Computed values

At the PBE0 level, tetragonal Ga4AlNAs4 (space group #119) shows a calculated Eg (direct) of 1.587 eV.